DFT results

Formula	System	Method	Remark	Result
reaction Ru(dmbd)(CO)3* → Ru(CO)3* + dmbd* on Al-terminated RuAl(100) precovered with 14.9 Al per nm²	1.61 nm² cell, dmbd: 2,3-dimethylbutadiene	harmonic transition-state theory on optB88-vdW//rev-vdW-DF2	the same calculation in rev-vdW-DF2 missed its lab check on clean surfaces' barriers; the surface itself rearranges; an adsorbed state may be short-lived; the barrier may be far too high, as the path may not begin at the reactant's lowest pose; the layer is metastable; only an estimate, as no saddle converged; may be too fast, as any rise to the separated fragments isn't counted; further bonds break past the saddle	log₁₀ of the forward rate constant k_f (s⁻¹) at 200 °C -1.5; log₁₀ of the forward rate constant k_f (s⁻¹) at 300 °C 1.3; log₁₀ of the forward rate constant k_f (s⁻¹) at 400 °C 3.2
reaction dmap* → CH3N(CH3)CH2C(CH3)O* + H* on Al-terminated NiAl(100)	dmap: 1-dimethylamino-2-propoxide	harmonic transition-state theory on RPBE//rev-vdW-DF2	the barrier may be too low, as DFT didn't follow the whole path	log₁₀ of the forward rate constant k_f (s⁻¹) at 200 °C 5.0; log₁₀ of the forward rate constant k_f (s⁻¹) at 300 °C 6.4; log₁₀ of the forward rate constant k_f (s⁻¹) at 400 °C 7.4; log10 of the reverse rate coefficient in s⁻¹ per surface site at 300 °C, for unit coverages of the reacting species 3.8
RhCl3(a) → RhCl2(a) + Cl(a) on the Rh(111) surface with a preadsorbed silicon density of 9.9 atoms/nm²	surface cell area 1.01 nm²	harmonic transition-state theory on optB88-vdW//rev-vdW-DF2	the same calculation in rev-vdW-DF2 missed its lab check on clean surfaces' barriers; a bond is so stretched that an adsorbate may be little more than its pieces; it may split as it lands; may be too fast, as any rise to the separated fragments isn't counted	log₁₀ of the forward rate constant k_f (s⁻¹) at 200 °C 9.8; log₁₀ of the forward rate constant k_f (s⁻¹) at 300 °C 10.3; log₁₀ of the forward rate constant k_f (s⁻¹) at 400 °C 10.6
CHNH–H bond-breaking step CHNH2* → CHNH* + H* on Al-terminated D023-ZrAl3(110)	-	harmonic transition-state theory on optB88-vdW//rev-vdW-DF2	the same calculation in rev-vdW-DF2 missed its lab check on barriers	log₁₀ of the forward rate constant k_f (s⁻¹) at 200 °C 3.9; log₁₀ of the forward rate constant k_f (s⁻¹) at 300 °C 5.5; log₁₀ of the forward rate constant k_f (s⁻¹) at 400 °C 6.6; log10 of the reverse rate coefficient in s⁻¹ per surface site at 300 °C, for unit coverages of the reacting species -0.7
reaction Si2H6* → 2 SiH3* on Si-terminated tetragonal MoSi2(112) precovered with 19.4 Mo per nm²	surface cell area 1.24 nm²	harmonic transition-state theory on r²SCAN+rVV10//rev-vdW-DF2	the same calculation in rev-vdW-DF2 missed its lab check on clean surfaces' barriers; the surface itself rearranges; the layer rearranges into a lower form than its reference; an adsorbed state may be short-lived; it may split as it lands; the path may rise further; only an estimate, as no saddle converged; further bonds break past the saddle	log₁₀ of the forward rate constant k_f (s⁻¹) at 200 °C 10.3; log₁₀ of the forward rate constant k_f (s⁻¹) at 300 °C 10.4; log₁₀ of the forward rate constant k_f (s⁻¹) at 400 °C 10.5
reaction Sc(Me-amd)3* → Sc(Me-amd)2* + Me-amd* on Sc/Si-terminated ScSi(010) (axes c < a < b)	Me-amd: N,N'-dimethylacetamidinate	harmonic transition-state theory on r²SCAN+rVV10//rev-vdW-DF2	the same calculation in rev-vdW-DF2 missed its lab check on barriers; DFT didn't follow the whole path	log₁₀ of the forward rate constant k_f (s⁻¹) at 200 °C 2.9; log₁₀ of the forward rate constant k_f (s⁻¹) at 300 °C 4.5; log₁₀ of the forward rate constant k_f (s⁻¹) at 400 °C 5.6; log10 of the reverse rate coefficient in s⁻¹ per surface site at 300 °C, for unit coverages of the reacting species -3.0; base-10 logarithm of the reactive sticking coefficient at 300 °C 0.0
reaction Ru(EtCp)(dmpd)* → Ru(dmpd)* + (EtCp)* on Ru(0001) precovered with 7.5 NH per nm²	1.59 nm² cell, dmpd: 2,4-dimethylpentadienyl	harmonic transition-state theory on rev-vdW-DF2	this method missed its lab check on clean surfaces' barriers; the layer has a lower arrangement that the search missed; DFT didn't follow the whole path; may be too fast, as any rise to the separated fragments isn't counted	log₁₀ of the forward rate constant k_f (s⁻¹) at 200 °C -3.0; log₁₀ of the forward rate constant k_f (s⁻¹) at 300 °C 0.0; log₁₀ of the forward rate constant k_f (s⁻¹) at 400 °C 2.1; log10 of the unblocked reaction probability per gas-surface encounter at 300 °C (no blocking by the layer) -10.8
MoO2Cl2(a) → MoOCl2(a) + O(a) on the Mo(321) surface with a preadsorbed aluminum density of 5.4 atoms/nm²	surface cell area 1.11 nm²	harmonic transition-state theory on RPBE//rev-vdW-DF2	it may split as it lands; may be too fast, as any rise to the separated fragments isn't counted	log₁₀ of the forward rate constant k_f (s⁻¹) at 200 °C 9.4; log₁₀ of the forward rate constant k_f (s⁻¹) at 300 °C 10.0; log₁₀ of the forward rate constant k_f (s⁻¹) at 400 °C 10.5
elementary step CH4* → CH3* + H* on CoAl(110) (Al/Co termination, AlCl precoverage 4.4 nm⁻²)	surface cell area 0.91 nm²	harmonic transition-state theory on rev-vdW-DF2	this method missed its lab check on clean surfaces' barriers; the program warned about an electronic state	log₁₀ of the forward rate constant k_f (s⁻¹) at 200 °C 5.4; log₁₀ of the forward rate constant k_f (s⁻¹) at 300 °C 6.3; log₁₀ of the forward rate constant k_f (s⁻¹) at 400 °C 6.9
CCHCHCHCCHCHC(a) → CHCHCCHCHC(a) + CHC(a) on the platinum (111) surface	-	harmonic transition-state theory on RPBE//rev-vdW-DF2	-	log₁₀ of the forward rate constant k_f (s⁻¹) at 200 °C 1.9; log₁₀ of the forward rate constant k_f (s⁻¹) at 300 °C 4.0; log₁₀ of the forward rate constant k_f (s⁻¹) at 400 °C 5.4; log10 of the reverse rate coefficient in s⁻¹ per surface site at 300 °C, for unit coverages of the reacting species 7.3
the reaction SiH2I2* → SiHI2* + H* on Ni/Si-terminated NiSi(111) precovered with 1.9 (EtCp) per nm²	1.54 nm² cell	harmonic transition-state theory on optB88-vdW//rev-vdW-DF2	the same calculation in rev-vdW-DF2 missed its lab check on clean surfaces' barriers; the saddle has no imaginary mode on a rigid slab	log₁₀ of the forward rate constant k_f (s⁻¹) at 200 °C 12.2; log₁₀ of the forward rate constant k_f (s⁻¹) at 300 °C 12.1; log₁₀ of the forward rate constant k_f (s⁻¹) at 400 °C 12.1; log10 of the reverse rate coefficient in s⁻¹ per surface site at 300 °C, for unit coverages of the reacting species 0.8; log10 of the unblocked reaction probability per gas-surface encounter at 300 °C (no blocking by the layer) 0.0
splitting of surface-bound Co(CH2CHCH2)(CO)3 into surface-bound Co(CH2CHCH)(CO)3 and H on the Co/Si-terminated (100) face of CoSi already carrying 20.5 adsorbed cobalt atoms per square nanometer	surface cell area 1.56 nm²	harmonic transition-state theory on rev-vdW-DF2	this method missed its lab check on clean surfaces' barriers; an adsorbed state may be short-lived; it may split as it lands; DFT didn't follow the whole path; may be too fast, as any rise to the separated fragments isn't counted	log₁₀ of the forward rate constant k_f (s⁻¹) at 200 °C 4.9; log₁₀ of the forward rate constant k_f (s⁻¹) at 300 °C 6.4; log₁₀ of the forward rate constant k_f (s⁻¹) at 400 °C 7.4